First-principles data

## pristine (101) facet of anatase TiO₂, F atom (bonded to Ti of the surface) of reacted ClF3 (split into ClF2 (on O) and F (on Ti)), surface concentration Γ = 0.86 nm⁻²
r²SCAN+rVV10 results
remark: other products may be lower
adsorbate–substrate bond distance d(F–Ti): 1.83 Å
vertical offset Δz from the highest non-H atom of the pre-adsorption surface: 1.1 Å